DFT results

Q: What does r2SCAN+rVV10 give for a shorted FeCAP made of (001)-oriented Pca21 Hf₀.₅Zr₀.₅O₂ and (111)-oriented, titanium-terminated TiN electrodes (8 cation planes thick, ordered alloy, rock-salt TiN strained to fit the film, single domain, polarization counted from cubic fluorite, with Al in place of all the outermost cations and 1/2 O removed for each outermost cation at its top interface, polarized away from the top interface, at the interface that the polarization points away from) (remark: not checked against measurements; the film became distorted at an interface; the film reconstructed here)?
A: The interfacial O–Ti contact density (O in the film, Ti in the electrode) is 15.1 per nm², the shortest contact distance between film O and electrode Ti atoms is 2.04 Å, the mean contact distance between the film's oxygen and the electrode's titanium atoms is 2.11 Å, the interfacial Al–Ti contact density (Al in the film, Ti in the electrode) is 15.1 per nm², the shortest contact distance between film Al and electrode Ti atoms is 2.77 Å and the mean contact distance between the film's aluminum and the electrode's titanium atoms is 3.13 Å.